- trigonal AlAs$_3$B$_2$ in P$\bar{3}$m1, at 4.5 GPa: PBEsol+SOC average DOS within approximately ±0.4 eV of the Fermi level 0.335 states/eV per atom
- Ti8Si5Ge3 in C2/m, -3% biaxial strain in the (100) plane: DFT-r2SCAN (remark: doubtful: the average over energy may be far from the value at the Fermi level itself, and can even change the other way) average DOS within approximately ±0.4 eV of the Fermi level 0.500 states/eV per atom
- trigonal C$_5$GeSi$_5$Sn in P3m1, biaxially strained by -1% in the (0001) plane: DFT-PBE average DOS within approximately ±0.4 eV of the Fermi level 0.130 states/eV per atom, elastic strain energy 2.888 meV atom⁻¹, average in-plane normal stress (+ tensile, − compressive) -3.779 GPa
- HfWO4 in Pc, +3% uniaxial strain along [001]: PW91 average DOS within approximately ±0.4 eV of the Fermi level 0.357 states/eV per atom
- tetragonal niobium silicide Nb$_5$Si$_3$ in I4/mcm, (001) biaxial strain, ε$_∥$ = +3%, ε$_⊥$ = 0: SCAN average DOS within approximately ±0.4 eV of the Fermi level 0.409 states/eV per atom
- rhombohedral zirconium tantalum carbide ZrTa$_6$C$_7$ in R$\bar{3}$m, at 4 GPa: DFT-r2SCAN average DOS within approximately ±0.4 eV of the Fermi level 0.277 states/eV per atom
- trigonal Hf$_4$S$_2$Se$_3$Te$_3$ in P3m1, +2% [1$\bar{1}$00] uniaxial strain: DFT-r2SCAN average DOS within approximately ±0.4 eV of the Fermi level 0.132 states/eV per atom
- orthorhombic O$_9$SW$_2$ in Cmmm, at 6 GPa: DFT-PBE average DOS within approximately ±0.4 eV of the Fermi level 0.124 states/eV per atom
- orthorhombic cobalt nickel boride Co$_3$Ni$_5$B$_4$ in Amm2, biaxially strained by -3% in the (001) plane: DFT-PBEsol average DOS within approximately ±0.4 eV of the Fermi level 0.882 states/eV per atom, degree of spin polarisation around E$_F$ -17.40 %, maximum local spin moment 0.665 μB
- rhombohedral intermetallic TiTaNb$_2$Ru$_8$ in R3m: DFT-r2SCAN average DOS within approximately ±0.4 eV of the Fermi level 1.134 states/eV per atom
- tetragonal intermetallic V$_2$Al$_5$ in P4/mbm, biaxially strained by +1% in the (001) plane: LAK average DOS within approximately ±0.4 eV of the Fermi level 0.522 states/eV per atom
- orthorhombic zirconium titanium nitride ZrTiN$_2$ in Cmmm, biaxially strained by +1% in the (010) plane: DFT-r2SCAN average DOS within approximately ±0.4 eV of the Fermi level 0.392 states/eV per atom, elastic strain energy 3.307 meV atom⁻¹, average in-plane normal stress (+ tensile, − compressive) 5.105 GPa
- monoclinic cobalt nickel boride CoNi$_2$B$_3$ in C2/m: DFT (LDA) average DOS within approximately ±0.4 eV of the Fermi level 0.372 states/eV per atom
- monoclinic silver copper tin antimonide Ag$_{10}$Cu$_2$Sn$_3$Sb in Pm: revPBE+D3(BJ) average DOS within approximately ±0.4 eV of the Fermi level 0.257 states/eV per atom
- rhombohedral nickel copper selenide Ni$_5$CuSe$_6$ in R$\bar{3}$: rSCAN average DOS within approximately ±0.4 eV of the Fermi level 0.666 states/eV per atom
- orthorhombic As$_3$Mn$_4$Na$_4$P in Pmm2, ferromagnetic configuration: DFT-r2SCAN average DOS within approximately ±0.4 eV of the Fermi level 0.552 states/eV per atom, degree of spin polarisation around E$_F$ -14.87 %, maximum local spin moment 2.516 μB
- TaW6N7 in R-3: vdW-DF-cx (remark: doubtful: the average over energy may be far from the value at the Fermi level itself, and can even change the other way) average DOS within approximately ±0.4 eV of the Fermi level 0.405 states/eV per atom
- HfZr3N4 in P-3m1, P-3m1 order with 12% unlike pairs: RPBE average DOS within approximately ±0.4 eV of the Fermi level 0.279 states/eV per atom, energy per atom referenced to the P$\bar{6}$m2 atomic arrangement 0.436 meV atom⁻¹
- trigonal NbS$_7$SeW$_3$ in P3m1, +1% [1$\bar{1}$00] uniaxial strain: GFN1-xTB (tight binding) average DOS within approximately ±0.4 eV of the Fermi level 0.265 states/eV per atom, elastic strain energy 0.896 meV atom⁻¹, tension-positive uniaxial stress 1.618 GPa
- tetragonal cadmium tin magnesium selenide Cd$_3$Sn$_2$MgSe$_6$ in P4mm: optB88-vdW (remark: doubtful: the average over energy may be far from the value at the Fermi level itself, and can even change the other way) average DOS within approximately ±0.4 eV of the Fermi level 0.211 states/eV per atom
- rhombohedral intermetallic TaCuAl$_{10}$ in R$\bar{3}$: rSCAN average DOS within approximately ±0.4 eV of the Fermi level 0.397 states/eV per atom
- trigonal C$_5$Ge$_2$Si$_5$ in P3m1, at 0.5 GPa: r2SCAN+rVV10 average DOS within approximately ±0.4 eV of the Fermi level 0.198 states/eV per atom
- cubic iridium mercury oxide Ir$_2$Hg$_2$O$_7$ in Fd$\bar{3}$m: r2SCAN+rVV10 (remark: doubtful: the average over energy may be far from the value at the Fermi level itself, and can even change the other way) average DOS within approximately ±0.4 eV of the Fermi level 0.567 states/eV per atom
- hexagonal hafnium zirconium nitride HfZr$_2$N$_3$ in P6$_3$/mmc: DFT-PBEsol average DOS within approximately ±0.4 eV of the Fermi level 0.260 states/eV per atom, energy per atom referenced to the P$\bar{6}$m2 atomic arrangement -0.156 meV atom⁻¹
- orthorhombic yttrium barium copper oxide YBa$_2$Cu$_3$O$_7$ in Pmmm: rSCAN (remark: doubtful) average DOS within approximately ±0.4 eV of the Fermi level 0.264 states/eV per atom
- Nb6CP5 in P2/m: SCAN (remark: doubtful: the average over energy may be far from the value at the Fermi level itself, and can even change the other way) average DOS within approximately ±0.4 eV of the Fermi level 0.542 states/eV per atom
- orthorhombic molybdenum carbide Mo$_2$C in Pbcn, at 5 GPa: DFT-PBE average DOS within approximately ±0.4 eV of the Fermi level 0.578 states/eV per atom
- HfMn3Fe3SiGe5 in P2, -1.6% biaxial strain in the (100) plane: AM05 average DOS within approximately ±0.4 eV of the Fermi level 0.730 states/eV per atom, degree of spin polarisation around E$_F$ -26.61 %, maximum local spin moment 1.682 μB
- Cu2PBr in P-6m2: DFT (LDA) average DOS within approximately ±0.4 eV of the Fermi level 0.355 states/eV per atom
- C14 Fe$_2$Sc in P6$_3$/mmc: DFT-PBEsol average DOS within approximately ±0.4 eV of the Fermi level 0.950 states/eV per atom, degree of spin polarisation around E$_F$ 2.74 %, maximum local spin moment 1.483 μB
- monoclinic strontium niobium sulfide Sr$_3$Nb$_2$S$_7$ in C2/m, at 1 GPa: optB88-vdW (remark: doubtful) average DOS within approximately ±0.4 eV of the Fermi level 0.273 states/eV per atom
- MnFe2Ir4Ni5 in Pmmm: DFT-PBEsol average DOS within approximately ±0.4 eV of the Fermi level 1.128 states/eV per atom, degree of spin polarisation around E$_F$ 6.12 %, maximum local spin moment 2.746 μB